With HSE06, we obtain for TiGeO4 [I-4] a density of 2.377 g cm⁻³, a mean NN distance of 1.741 angstrom, a unit-cell parameter a of 5.644 angstrom, a length of lattice vector c of 8.095 angstrom and an average of the 4 shortest interatomic distances from the Ti site of 1.793 angstrom.